First-principles data

We ran HSE06 ΔSCF on r²SCAN+rVV10 geometries on an N atom (bonded to 3 Si) of intact adsorbed trisilylamine on clean m-HfO2(001) (coverage 0.95 × 10¹⁴ cm⁻²) (remark: its lab check passed, but had no case like this; the surface is metastable, as it has a lower form; at best metastable, as a reacted form is lower; a bond of the surface opens) and found that its N 1s binding energy (referenced to the vacuum level of the adsorbate-free surface, calibrated to one measured line) is 403.36 eV.
We ran PBEsol (partly with r²SCAN force constants) + T-matrix and Boltzmann transport on a Ce dopant on a Ga site (CeGa) in gallium nitride (+1 charge state, 1 × 10²⁰ defects per cm³, excluding phonon scattering by free carriers) (remark: the same calculation in r2SCAN missed its lab check on dopants that give free carriers) and found that its mean rate of pure mass-difference scattering of phonons by defects at 1 THz is 0.054 ns⁻¹, its mean rate of pure mass-difference scattering of phonons by defects at 1.5 THz is 0.32 ns⁻¹, its mean rate of pure mass-difference scattering of phonons by defects at 2 THz is 1.3 ns⁻¹, its mean rate of pure mass-difference scattering of phonons by defects at 3 THz is 17 ns⁻¹, its mean rate of pure mass-difference scattering of phonons by defects at 4 THz is 66 ns⁻¹ and its mean rate of pure mass-difference scattering of phonons by defects at 6 THz is 24 ns⁻¹.
When one Sc atom on free-standing pristine monolayer 1T-PtS2 is calculated with r²SCAN+rVV10 (remark: this method missed its lab check; at its deepest site the atom has taken the place of one Pt, which it pushed off), the adsorption energy at the most stable site, relative to the isolated atom (positive = bound) is 6.11 eV and the energy relative to bulk Sc at its deepest site is -1.92 eV.
We ran r2SCAN on an O vacancy with added S near the interface of HfO2/SiO2 on Si0.75Ge0.25(001) strained to Si (at a depth of 0.1 Å in a-SiO2 from interface 1, its boundary with the upper Si0.75Ge0.25(001) surface) (remark: one site in one model; not checked against measurements) and found that its passivation reaction energy (negative if exothermic) exchanging atoms with orthorhombic S8 (Fermi level at mid-gap of Si0.75Ge0.25) is -0.91 eV and its passivation reaction energy (negative if exothermic) from H2S, releasing H2 (Fermi level at mid-gap of Si0.75Ge0.25) is -0.63 eV.
When the wet chemical oxidation of the Si-Si bond in silicon (cluster model SiH2(OH)-SiH3) by aqueous ClO⁻ (3 additional explicit water molecules, 1 M etchant, single-step oxidation) is calculated with PBE0-D3(BJ)/SMD//B3LYP-D4 (remark: this method missed its lab check; the change with temperature is unreliable; only the oxidant's O transfer was searched, and its Cl transfer may be much faster), the log10 of the reaction rate per bond in 1/s from the Eyring equation at 80 °C with 1 M etchant is 5.2.
We ran PBEsol on the band of the antisymmetric C-H stretch of CH3 bonded to Si (6 modes per cell) at the reacting site after the step O-H* + SiMe3(NMe2) → O-SiMe3* + HNMe2 on Q³ α-cristobalite SiO2(101) surface (4.9 SiOH nm⁻²) (1.6 nm² surface cell) (remark: the product may have lower forms) and found that its mean length of the bonds involved in the stretch is 1.104 angstrom.
We ran rev-vdW-DF2//r²SCAN+rVV10 on the reaction Zr(tfac)2* + F* + Htfac(g) → Zr(tfac)3* + HF(g) (tfac = trifluoroacetylacetonate) at a top Zr atom (originally bonded to 6 F) on (100) surface of β-ZrF4 (1.54 nm² supercell) (remark: not checked against measurements; a state may be metastable; crowded by its periodic images) and found that its ΔE of ligand uptake is 0.45 eV.
When the ligand transfer F* + SiBr4 → Br* + SiFBr3, which hands Br to a top In atom (originally bonded to 3 O and 3 F) on F-terminated bixbyite In2O3(111) (3.4 F nm⁻²) (1.78 nm² supercell) is calculated with r²SCAN+rVV10 (remark: this method missed its lab check on barriers; a higher saddle may lie on the way; a lower path may exist; the barrier may be largely the molecule's release from another site), the energy of the TS referenced to the separated reactants is 0.15 eV and the reverse barrier from the adsorbed products is 1.86 eV.
We ran RPBE//rev-vdW-DF2 on cyclo-CH(SiH3)CHCHCHCH/Ti5Si3(0001) (Si/Ti termination) (remark: the same calculation in rev-vdW-DF2 missed its lab check on binding energies; the program warned about an electronic state; some starts fell apart, so it may be short-lived) and found that its free energy of adsorption with harmonic vibrational contributions at 200 °C and 10 Pa is -0.27 eV, its free energy of adsorption with harmonic vibrational contributions at 300 °C and 10 Pa is 0.02 eV and its free energy of adsorption with harmonic vibrational contributions at 400 °C and 10 Pa is 0.30 eV.
We ran LAK on r²SCAN geometries on an O atom (neighbours Zn at 1.93 Å (which has 4 O), Zn at 1.97 Å (4 O), Zn at 2.14 Å (5 O), Zn at 2.24 Å (4 O); 2.74 Å from the defect) at interstitial H (charge -1; as H on metal; nearest metals Zn at 1.6 Å, Zn at 1.7 Å, Zn at 2.3 Å, Zn at 2.5 Å and Ga at 2.9 Å) in amorphous Ga-Zn oxide (Ga:Zn = 1:2) (remark: such values missed their lab check; a learned potential made the glass; usually not the lowest form at this charge; the sign means little, as η is near 1) and found that its NQCC C_Q for ¹⁷O is 2.22 MHz and its η_Q is 0.97.
We ran rev-vdW-DF2 on the surface reaction CH3OH(ads) → CH3O(ads) + H(ads) on Rh(111) precovered with 1.9 ethylcyclopentadienyl groups per nm² (supercell area of 1.57 nm²) (remark: this method missed its lab check on clean surfaces' barriers; any barrier to entering the layer is left out) and found that its transition-state energy relative to the gas-phase reactant is 0.15 eV.
We ran rev-vdW-DF2 on the dissociative step O2* → 2 O* on the Ru(10-15) slab precovered to 2.4 Me-amd nm⁻² (1.69 nm² cell, Me-amd: N,N'-dimethylacetamidinate) (remark: not checked against measurements; an adsorbed state may be short-lived; it may split as it lands) and found that its reaction energy for separately adsorbed reactants and products is -3.49 eV.
We ran r²SCAN with a full core hole on a random O atom in amorphous oxide with a metal composition of In:Ga:Zn = 5:1:3 (defects: none) (remark: such values missed their lab check; a learned potential made the glass) and found that its average O K-edge NEXAFS onset energy (5 sites each bonded to 2 In and 1 Zn, 0.25 Mb cross-section criterion, 1 eV broadening, aligned using the experimental ZnO peak) is 531.26 eV, its average O K-edge NEXAFS onset energy (10 sites each bonded to 2 In and 2 Zn, 0.25 Mb cross-section criterion, 1 eV broadening, aligned using the experimental ZnO peak) is 531.73 eV, its average O K-edge NEXAFS onset energy (8 sites each bonded to 3 In and 1 Zn, 0.25 Mb cross-section criterion, 1 eV broadening, aligned using the experimental ZnO peak) is 531.61 eV, its ⟨E_onset⟩ of the O K edge (mean of 3 sites coordinated to 1 In + 1 Ga + 2 Zn, σ_abs = 0.25 Mb, broadening 1 eV, aligned to exp. ZnO peak) is 532.12 eV and its average O K-edge NEXAFS onset energy (3 sites each bonded to 1 In and 3 Zn, 0.25 Mb cross-section criterion, 1 eV broadening, aligned using the experimental ZnO peak) is 531.88 eV.
When random substitution of aluminum by ruthenium in aluminum (space group #225) (5.8 for every 100 atomic sites of the perfect crystal) is calculated with PBEsol, the DOS at E_F is 0.39 states/(eV atom).
When HI adsorbed on Mo(110) precovered with 12.5 CO per nm² (1.12 nm² cell) is calculated with RPBE//rev-vdW-DF2 (remark: the same calculation in rev-vdW-DF2 missed its lab check on clean surfaces; an adsorbed state may be short-lived; it binds differently on the clean surface), the coverage-induced change in adsorption energy from the clean surface (positive if weaker) is 0.38 eV.
We ran r2SCAN on Al on Mg's site next to a vacancy of O in MgO (space group Fm-3m) (charge +1, atom: Al with 5 O at 1.94 to 1.98 Å, part of the defect) and found that its ground-state Bader charge of Al is 1.17 e.
We ran r2SCAN on interstitial Br diffusion in platinum (space group #225) (highest TS for 3D diffusion, Br coordination: 8 Pt, off-lattice host Pt) (remark: run without spin, though r2SCAN would give the crystal moments; rough, from a coarse k-mesh) and found that its defect relaxation volume is 33.1 Å3.
We ran PBEsol ΔSCF on r²SCAN+rVV10 geometries on a surface Cu atom (bonded to 9 Cu, and to Cd of the adsorbate; level with the adsorbate-free surface's top heavy atom; one of 3 alike) beside reacted CdMe2 (split into CH3Cd (on Cu) and CH3 (on Cu)) on bare Cu(111) surface (coverage 1.14 × 10¹⁴ cm⁻²) (remark: its lab check passed, but had no case like this; other products may be lower) and found that its binding energy of the Cu 2p3/2 photoemission line (zero at the Fermi level, calibrated using one measured line) is 932.70 eV and its ΔE_B(Cu 2p3/2) relative to the substrate line is -0.11 eV.
We ran r²SCAN+rVV10 on a shorted thin-film capacitor of wurtzite-structured ZnO(0001) with N-terminated TiN(111) as top and bottom electrodes (8-cation-layer monodomain film, rock-salt TiN electrodes strained to match it) (remark: not checked against measurements; an electrode reconstructed; an interface reacted) and found that its out-of-plane electric field E_z inside the film (negative if antiparallel to P) is -1.7 MV/cm.
When cyclo[CH(SiH3)CHCHCHCH] adsorbed on Mo/Si-terminated tetragonal MoSi2(110) is calculated with r²SCAN+rVV10//rev-vdW-DF2 (remark: the same calculation in rev-vdW-DF2 missed its lab check on binding energies; some starts fell apart, so it may be short-lived), the free energy of adsorption with harmonic vibrational contributions at 200 °C and 10 Pa is -1.13 eV, the free energy of adsorption with harmonic vibrational contributions at 300 °C and 10 Pa is -0.81 eV and the free energy of adsorption with harmonic vibrational contributions at 400 °C and 10 Pa is -0.50 eV.
We ran r²SCAN on HSE06 geometries on N on O's site next to Y on Zr's site in monoclinic ZrO2 (space group P21/c) (charge -1, spin 1/2, on the O site with 4 Zr at a mean 2.21 Å, about C1 symmetry, nucleus: Y with 6 O at 2.15 to 2.34 Å and 1 N at 2.46 Å, part of the defect, 2.46 Å from the atom with the most spin) (remark: this charge is never the stable one; the isotropic part lacks core polarization) and found that its isotropic hyperfine constant a of yttrium-89 is -14.6 MHz and its ⁸⁹Y uniaxial hyperfine constant (A∥ − a_iso)/2 is -5.87 MHz.
We ran DLPNO-CCSD(T)/CBS//B3LYP-D4 plus ωB97M-V/SMD solvation on the aqueous cleavage of the Si-H bond of Si(OSiH3)(SiH3)2-H (a cluster model of silicon's native oxide) by acid hydrolysis with H3O⁺ (3 extra explicit H2O, [etchant] = 1 M, associative alternative to the lowest pathway found) (remark: this method missed its lab check; a structure keeps a stray imaginary mode; probably too high, as the hydronium must stay beside the bond) and found that its maximum Gibbs energy rise from the reactants or any minimum to a later transition state at 25 °C is 139.0 kJ/mol.
We ran r2SCAN on an O atom (bonded to 2 Ga and 1 Zn; 3.15 Å from the defect) at interstitial H (charge -1; as a hydroxyl; nearest metals Zn at 2.3 Å, Zn at 2.7 Å, Zn at 2.7 Å, Ga at 2.8 Å and In at 2.8 Å) in amorphous In-Ga-Zn oxide (In:Ga:Zn = 1:1:4) (remark: not checked against measurements; a learned potential made the glass; metals trap two of the electrons, and in HSE06 such forms are almost never as stable as charge +1; includes a lasting rearrangement of the glass; without the cell's charged background, about 0.2 eV higher per unit of positive charge; with the core hole its sign may differ) and found that its O 1s BE shift (initial state only) vs. mean O BE of the defect-free film is 0.37 eV and its ΔE_B(O 1s, initial state) with respect to the same site in the defect-free cell is 0.02 eV.
When the reaction CC(CF3)O* → CF3CO* + C* on Ir(100) is calculated with RPBE//rev-vdW-DF2, the activation energy from the adsorbed reactant is 0.83 eV.